Calculated properties

compound, space group, case, theory, remark, incompressibility [GPa], experiment
InMgCu2Ag2Sc2, "P-4m2, no. 115", constrained to the Sc2Ag2Cu2InGa lattice, PBEsol, -, 114, -
lead, "I4/mmm, no. 139", -, r²SCAN, -, 44, "Pb (fcc, Fm-3m): bulk modulus 46 GPa"
TlCs2Cl3, "Immm, no. 71", -, PET-OMAD-S (machine-learned potential), -, 17, -
Bi4TiZrRb4, "I222, no. 23", -, r²SCAN, -, 16, -
TiZnH6, "Fm-3m, no. 225", -, vdW-DF, doubtful: the cell is unstable against strain in DFT, 42, -
RhMn3Ti4, "P4/mmm, no. 123", -, MACE-MPA-0 (machine-learned potential), -, 172, -
La2In2Ge2O, I4/mmm, -, r²SCAN, -, 65, -
Al6N5P, "R3, no. 146", -, HSE06, -, 177, -
Zr3Ta2AlC2, P3m1, -, PET-OMat-S (machine-learned potential), -, 135, -
Cu2Sn3Pb, Pn-3m, -, r²SCAN, -, 69, -
LuFeSi, I4/mmm, -, PET-OMat-S (machine-learned potential), -, 102, -
CaYCo2Si, Imm2, -, HSE06, -, 80, -
LiCsTeBr4Cl2, "C2, no. 5", -, MACE-MPA-0+D3(BJ) (machine-learned potential), -, 12, -
Ga2AlAs2Bi, P3m1, on the lattice of Ga2AlAs2Sb, GAM, -, 54, -
ζ-V4C3, -, -, PBEsol, -, 276, -
Mn2FeZnC, P4/mmm, -, PET-OMat-S (machine-learned potential), -, 149, -
HgCu5, "Cmmm, no. 65", -, HSE06, -, 115, -
Ca3BaSe4, "Cmmm, no. 65", -, r²SCAN, -, 48, -
Al2In4SbAs5, "P3m1, no. 156", -, PET-OMat-S+D3(BJ) (machine-learned potential), -, 55, -
Mo3Nb7, C2/m, -, SevenNet-l3i5 (machine-learned potential), -, 197, -
Be4HgSSe4, "R3m, no. 160", -, PET-MAD-S 1.6 (machine-learned potential), -, 69, -
MoWNbTa, "P4222, no. 93", -, PBEsol, -, 247, -
ScYNa2Te4, "P2/m, no. 10", -, PET-OMat-S (machine-learned potential), -, 31, -
Ti2Co4GeAl, "P4/mmm, no. 123", -, MACE-MPA-0 (machine-learned potential), -, 185, -